Calculated properties

Task: estimate the r2SCAN result for CdSnTe₄Zn₂ [Aem2, no. 39].
Answer: conduction-band effective mass 0.23 m_0

Task: estimate the PBEsol result for Ag₃FrK₂Sb₂ [R3̄m, no. 166].
Answer: conduction-band effective mass 0.22 m_0

Task: estimate the rVV10 result for chlorogermane [Cmc2₁, no. 36] (+2% equibiaxial strain in (001)).
Answer: conduction-band effective mass 0.52 m_0

Q: What does HSE06 give for Cs₂MgSi [Cmcm, no. 63]?
A: The conduction-band effective mass is 0.45 m_0.

Task: estimate the r2SCAN+D3(BJ) result for C₁₈H₁₂Br₄ [P1̄, no. 2] (remark: doubtful).
Answer: conduction-band effective mass 0.63 m_0

Task: estimate the PBEsol result for KLaO₆Ti₂ [Amm2, no. 38] (remark: doubtful).
Answer: conduction-band effective mass 0.60 m_0

Q: What does r2SCAN give for Cs₄Pd₂SeTe₃ [C2/m, no. 12] (Cm-ordered, unlike-pair fraction 0%)?
A: The conduction-band effective mass is 0.73 m_0.

Q: What does r2SCAN give for CdSSeSr [R3m, no. 160]?
A: The conduction-band effective mass is 0.19 m_0.

Q: What does OFR2 give for Li₅OP [P4/mmm, no. 123]?
A: The conduction-band effective mass is 0.48 m_0.

Q: What does AM05 give for tetragonal calcium titanate (uniaxial strain ε = -0.75% along [110]) (remark: doubtful)?
A: The conduction-band effective mass is 0.75 m_0.

Task: estimate the LDA result for H₆Si₂Zn [P2₁/c, no. 14].
Answer: conduction-band effective mass 0.45 m_0

Q: What does PBEsol give for BeMg₃S₂Se₂ [R3m, no. 160]?
A: The conduction-band effective mass is 0.24 m_0.

Q: What does r2SCAN give for Al₂Ga₂NSb₃ [C2, no. 5] (remark: doubtful: the gap is so narrow that the bands may be inverted)?
A: The conduction-band effective mass is 0.08 m_0.

Q: What does PBEsol give for O₄RaSr [C2/m, no. 12] (pressurized to 12 GPa)?
A: The conduction-band effective mass is 0.54 m_0.

Task: estimate the r2SCAN+D3(BJ) result for CuFPbSe [P4/nmm, no. 129] (remark: doubtful).
Answer: conduction-band effective mass 0.29 m_0

Task: estimate the vdW-DF-C09 result for double perovskite La₂LiO₆Ta (pressurized to 12 GPa).
Answer: conduction-band effective mass 1.71 m_0

Task: estimate the mTASK result for delafossite copper scandium oxide [R3̄m, no. 166].
Answer: conduction-band effective mass 0.71 m_0

Q: What does rVV10 give for C₁₅H₁₀Se₂ [P1̄, no. 2]?
A: The conduction-band effective mass is 2.89 m_0.

Q: What does HSE06+D3 give for HgO [P3221] (-1% uniaxial strain along [11-20])?
A: The conduction-band effective mass is 1.20 m_0.

Q: What does vdW-DF2 give for C₂₀H₁₂As₄S₄ [C2/c, no. 15] (remark: doubtful)?
A: The conduction-band effective mass is 3.08 m_0.

Q: What does HSE06+D3(BJ) give for C₆H₂Br₂N₂O [P2₁2₁2₁, no. 19] (pressurized to 3 GPa)?
A: The conduction-band effective mass is 2.87 m_0.

Q: What does PBEsol give for fergusonite lanthanum niobate [C2/c, no. 15] (remark: doubtful)?
A: The conduction-band effective mass is 1.22 m_0.

Q: What does r2SCAN give for scheelite strontium tungstate (uniaxial strain ε = -3% along [110]) (remark: doubtful)?
A: The conduction-band effective mass is 3.22 m_0.

Task: estimate the r2SCAN-L result for barium orthosilicate [P2₁/m, no. 11] (-2.4% equibiaxial strain in (100)).
Answer: conduction-band effective mass 0.48 m_0

Task: estimate the HSE06 result for AlGeLiO₆Si [P2, no. 3] (+1% equibiaxial strain in (010)).
Answer: conduction-band effective mass 0.51 m_0

Task: estimate the BLYP result for MoO₈PbTl₂W [R3m, no. 160].
Answer: conduction-band effective mass 1.08 m_0

Q: What does r2SCAN+D3(BJ) give for carbon diselenide [Pbcn, no. 60] (remark: doubtful)?
A: The conduction-band effective mass is 1.11 m_0.

Task: estimate the r2SCAN result for Be₂Cd₃S₄Te [R3m, no. 160].
Answer: conduction-band effective mass 0.22 m_0

Q: What does r2SCAN+D3(BJ)-ATM give for C₆H₂B₂Cl₂O₄ [P1̄, no. 2] (pressurized to 6 GPa)?
A: The conduction-band effective mass is 1.20 m_0.

Task: estimate the GFN1-xTB (tight binding) result for S₅SeW₃ [P3m1, no. 156] (remark: doubtful: it relaxed to a cell whose proportions differ from the given one's by over 8%).
Answer: conduction-band effective mass 0.60 m_0

Task: estimate the vdW-DF2 result for Au₂SSe₂Si [Cmc2₁, no. 36] (remark: doubtful).
Answer: conduction-band effective mass 0.53 m_0

Task: estimate the HLE17 result for CO2 [Pa-3] (+1.5% uniaxial strain along [110]).
Answer: conduction-band effective mass 0.82 m_0